Formula & Space group & Method & Result & measured \\
\hline
cubic CsTcF₆ & Fm-3m, no. 225 & PBEsol & VRH Poisson's ratio 0.353 & - \\
cubic Sr₂Ge & Fm-3m, no. 225 & r2SCAN & VRH Poisson's ratio 0.235; speed of sound (longitudinal, polycrystalline) 3.890 km/s; transverse sound velocity vt of the polycrystalline aggregate 2.288 km/s; Debye temperature ΘD from the average sound velocity 226.0 K & - \\
cubic Rb₃VO₄ & P-43m, no. 215 & PBEsol & VRH Poisson's ratio 0.397; speed of sound (longitudinal, polycrystalline) 3.598 km/s; transverse sound velocity vt of the polycrystalline aggregate 1.490 km/s; Debye temperature ΘD from the average sound velocity 178.6 K & - \\
cubic Ti₃CrN₄ & Pm-3m, no. 221 & PBEsol & VRH Poisson's ratio 0.240; speed of sound (longitudinal, polycrystalline) 9.680 km/s; transverse sound velocity vt of the polycrystalline aggregate 5.660 km/s; Debye temperature ΘD from the average sound velocity 895.4 K & - \\
cubic AlAsO₄ & F-43m, no. 216 & PBEsol & VRH Poisson's ratio 0.372; speed of sound (longitudinal, polycrystalline) 8.121 km/s; transverse sound velocity vt of the polycrystalline aggregate 3.662 km/s; Debye temperature ΘD from the average sound velocity 449.3 K & - \\
Nb3W5 & Im-3m & PBEsol & VRH Poisson's ratio 0.317; speed of sound (longitudinal, polycrystalline) 5.236 km/s; transverse sound velocity vt of the polycrystalline aggregate 2.708 km/s; Debye temperature ΘD from the average sound velocity 356.3 K & - \\
cubic Ti₅Cu₃ & Im-3m, no. 229 & PBEsol & VRH Poisson's ratio 0.415; speed of sound (longitudinal, polycrystalline) 5.212 km/s; transverse sound velocity vt of the polycrystalline aggregate 1.986 km/s; Debye temperature ΘD from the average sound velocity 275.6 K & - \\
orthorhombic W₂NiPt & Pmmm, no. 47 & PBEsol & VRH Poisson's ratio 0.338; speed of sound (longitudinal, polycrystalline) 4.954 km/s; transverse sound velocity vt of the polycrystalline aggregate 2.449 km/s; Debye temperature ΘD from the average sound velocity 338.8 K & - \\
cubic PbNbO₃ & Pm-3m, no. 221 & PBEsol & VRH Poisson's ratio 0.418 & - \\
IrNiCu2 & Pmm2 & PBEsol & VRH Poisson's ratio 0.340; speed of sound (longitudinal, polycrystalline) 5.008 km/s; transverse sound velocity vt of the polycrystalline aggregate 2.464 km/s; Debye temperature ΘD from the average sound velocity 360.6 K & - \\
MgS2 & Pa-3 & PBEsol & VRH Poisson's ratio 0.256; speed of sound (longitudinal, polycrystalline) 6.654 km/s; transverse sound velocity vt of the polycrystalline aggregate 3.811 km/s; Debye temperature ΘD from the average sound velocity 475.7 K & - \\
cubic BaSrSn & F-43m, no. 216 & PBEsol & VRH Poisson's ratio 0.290; speed of sound (longitudinal, polycrystalline) 3.062 km/s; transverse sound velocity vt of the polycrystalline aggregate 1.666 km/s; Debye temperature ΘD from the average sound velocity 156.1 K & - \\
cubic HfRuCoGa & F-43m, no. 216 & PBEsol & VRH Poisson's ratio 0.295; speed of sound (longitudinal, polycrystalline) 5.323 km/s; transverse sound velocity vt of the polycrystalline aggregate 2.872 km/s; Debye temperature ΘD from the average sound velocity 395.9 K & - \\
Ru2PtNi & Cmmm & PBEsol & VRH Poisson's ratio 0.282; speed of sound (longitudinal, polycrystalline) 5.926 km/s; transverse sound velocity vt of the polycrystalline aggregate 3.267 km/s; Debye temperature ΘD from the average sound velocity 459.1 K & - \\
orthorhombic MgTi₂Ta & Cmmm, no. 65 & PBEsol & VRH Poisson's ratio 0.323; speed of sound (longitudinal, polycrystalline) 4.631 km/s; transverse sound velocity vt of the polycrystalline aggregate 2.367 km/s; Debye temperature ΘD from the average sound velocity 301.0 K & - \\
cubic NbRu₃B & Pm-3m, no. 221 & PBEsol & VRH Poisson's ratio 0.238; speed of sound (longitudinal, polycrystalline) 7.180 km/s; transverse sound velocity vt of the polycrystalline aggregate 4.210 km/s; Debye temperature ΘD from the average sound velocity 589.6 K & - \\
cubic RbPN₂ & Fd-3m, no. 227 & PBEsol & VRH Poisson's ratio 0.230; speed of sound (longitudinal, polycrystalline) 8.490 km/s; transverse sound velocity vt of the polycrystalline aggregate 5.026 km/s; Debye temperature ΘD from the average sound velocity 702.3 K & - \\
cubic Pt₆AgSb & Fm-3m, no. 225 & SG4 & VRH Poisson's ratio 0.381; speed of sound (longitudinal, polycrystalline) 4.160 km/s; transverse sound velocity vt of the polycrystalline aggregate 1.822 km/s; Debye temperature ΘD from the average sound velocity 244.6 K & - \\
cubic Nb₃Ni & Pm-3n, no. 223 & PBEsol & VRH Poisson's ratio 0.312; speed of sound (longitudinal, polycrystalline) 5.947 km/s; transverse sound velocity vt of the polycrystalline aggregate 3.106 km/s; Debye temperature ΘD from the average sound velocity 411.5 K & - \\
LaCd & Cmcm & PBEsol & VRH Poisson's ratio 0.314; speed of sound (longitudinal, polycrystalline) 2.882 km/s; transverse sound velocity vt of the polycrystalline aggregate 1.501 km/s; Debye temperature ΘD from the average sound velocity 164.3 K & - \\
Li4Ta3NbO12 & Im-3m & PBEsol & VRH Poisson's ratio 0.279; speed of sound (longitudinal, polycrystalline) 7.697 km/s; transverse sound velocity vt of the polycrystalline aggregate 4.260 km/s; Debye temperature ΘD from the average sound velocity 615.1 K & - \\
ScAgZnAl & F-43m & PBEsol & VRH Poisson's ratio 0.334; speed of sound (longitudinal, polycrystalline) 4.957 km/s; transverse sound velocity vt of the polycrystalline aggregate 2.477 km/s; Debye temperature ΘD from the average sound velocity 324.5 K & - \\
Au2S & Pn-3m & PBEsol & VRH Poisson's ratio 0.479; speed of sound (longitudinal, polycrystalline) 2.960 km/s; transverse sound velocity vt of the polycrystalline aggregate 0.590 km/s; Debye temperature ΘD from the average sound velocity 69.63 K & - \\
cubic Ca₄Ru & Pm-3m, no. 221 & LDA & VRH Poisson's ratio 0.290; speed of sound (longitudinal, polycrystalline) 4.630 km/s; transverse sound velocity vt of the polycrystalline aggregate 2.519 km/s; Debye temperature ΘD from the average sound velocity 266.2 K & - \\
TaCu2Al & Fm-3m & vdW-DF3-opt2 & VRH Poisson's ratio 0.383; speed of sound (longitudinal, polycrystalline) 4.772 km/s; transverse sound velocity vt of the polycrystalline aggregate 2.076 km/s; Debye temperature ΘD from the average sound velocity 290.5 K & - \\
cubic Na₃AgF₃Br & Pm-3m, no. 221 & HSE06 & VRH Poisson's ratio 0.290; speed of sound (longitudinal, polycrystalline) 3.989 km/s; transverse sound velocity vt of the polycrystalline aggregate 2.170 km/s; Debye temperature ΘD from the average sound velocity 277.3 K & - \\
antiperovskite Mg₃NAs & Pm-3m, no. 221 & PBEsol & VRH Poisson's ratio 0.178; speed of sound (longitudinal, polycrystalline) 7.307 km/s; transverse sound velocity vt of the polycrystalline aggregate 4.574 km/s; Debye temperature ΘD from the average sound velocity 610.0 K & - \\
orthorhombic LaYRhCu & Amm2, no. 38 & PBEsol & VRH Poisson's ratio 0.354; speed of sound (longitudinal, polycrystalline) 3.892 km/s; transverse sound velocity vt of the polycrystalline aggregate 1.850 km/s; Debye temperature ΘD from the average sound velocity 221.8 K & - \\
AgI & Fm-3m & PBEsol & VRH Poisson's ratio 0.365; speed of sound (longitudinal, polycrystalline) 3.004 km/s; transverse sound velocity vt of the polycrystalline aggregate 1.385 km/s; Debye temperature ΘD from the average sound velocity 155.2 K & AgI (B3, F-43m): longitudinal speed of sound 2.28 km/s (polycrystal); AgI (phase not stated): transverse speed of sound 0.88 km/s (298 K), Debye temperature 134 K; AgI (wurtzite, P63mc): Poisson's ratio 0.413 (298 K, Hill average of measured single-crystal constants, ultrasonic pulse) \\
cubic CoNiZnSn & F-43m, no. 216 & PBEsol & VRH Poisson's ratio 0.416 & - \\
orthorhombic NbW₃ & Immm, no. 71 & PBEsol & VRH Poisson's ratio 0.304; speed of sound (longitudinal, polycrystalline) 5.246 km/s; transverse sound velocity vt of the polycrystalline aggregate 2.785 km/s; Debye temperature ΘD from the average sound velocity 367.3 K & - \\
B2 PdCu & Pm-3m, no. 221 & PBEsol & VRH Poisson's ratio 0.370 & - \\